Simulation summary

formula & functional & remark & result \\
\hline
film of CdBr$_2$(0001) [4H polytype] on zinc-blende BN(110) & r2SCAN+rVV10 with HSE06 band edges & - & VBO (film relative to the substrate) -0.05 eV; CBO (film relative to the substrate) -1.95 eV \\
1L-WSe$_2$/1L-MoSe$_2$ & HSE06 with r2SCAN's spin-orbit shift & - & computed energy gap of the bottom layer 1.795 eV; computed energy gap of the top layer 1.720 eV \\
Co$_2$Si(001)/Ta$_2$AlC(0001) stack & r2SCAN+rVV10 & - & interface separation energy 4.94 J/m^2; d$_{min}$ (film–substrate) 2.30 Å; contact potential difference V$_{CPD}$ -0.44 eV \\
LaH$_2$(111)/CaMg$_2$Sb$_2$(0001) interface & r2SCAN+rVV10 with HSE06 band edges & this method failed a lab check: a barrier's change between two metals on one substrate & n-type SBH 0.12 eV; p-type SBH 1.06 eV \\